* bare amorphous HfO₂ plus 10.0 HCl/nm², recoil ejection of HCl from the surface, 0 K, 1.19 nm² cell, kick of HCl as one unit along the outward surface normal, not covalently bound, Cl 1.31 Å beneath the topmost atom: r2SCAN molecular dynamics (remark: not checked against measurements; may be off, as the trajectory didn't conserve energy well; a learned potential made the glass) outward kinetic energy left to the HCl once it has escaped (estimated after a recoil of 0.4014 eV) 0.01 eV